Simulation summary

Q: What does HSE12 give for MgZrPdAg (space group F4̄3m)?
A: The electronic DOS in a window of about ±0.4 eV centered on the Fermi energy is 0.541 states/eV per atom.

Q: What does HISS give for PtPdSn4 (space group P4/mmm)?
A: The electronic DOS in a window of about ±0.4 eV centered on the Fermi energy is 0.299 states/eV per atom.

Task: estimate the r2SCAN meta-GGA result for neutral interstitial sulfur (Sᵢ) in CoAsS (space group Pmn2₁) (24-atom cell).
Answer: electronic DOS in a window of about ±0.4 eV centered on the Fermi energy 0.324 states/eV per atom, degree of spin polarisation around EF 8.95 %, cell spin magnetic moment 1.593 μB and largest on-site spin moment 0.864 μB

Q: What does GGA-PBEsol give for Ti₂TaWCo₈Ni₄ (space group Fmm2)?
A: The electronic DOS in a window of about ±0.4 eV centered on the Fermi energy is 0.897 states/eV per atom, the degree of spin polarisation around EF is -24.87 %, the largest on-site spin moment is 0.598 μB and the excess enthalpy over a mechanical mixture of Pmm2 TiTaCo₄Ni₂ and Pmm2 TiWCo₄Ni₂ is -0.426 meV atom⁻¹.

Q: What does HISS give for Cu substituting for Ge in Cr3Ge (space group Pm-3n) (1 in 8)?
A: The electronic DOS in a window of about ±0.4 eV centered on the Fermi energy is 0.529 states/eV per atom.

Task: estimate the TM result for ZrPd4Al3 (space group R-3m).
Answer: electronic DOS in a window of about ±0.4 eV centered on the Fermi energy 0.550 states/eV per atom

Q: What does GGA-PBEsol give for Mg₄IrPtSn₂ (space group P6̄m2)?
A: The electronic DOS in a window of about ±0.4 eV centered on the Fermi energy is 0.218 states/eV per atom.

Q: What does r2SCAN+SOC give for Sr2Pd4BiSb (space group C2/c)?
A: The electronic DOS in a window of about ±0.4 eV centered on the Fermi energy is 0.419 states/eV per atom.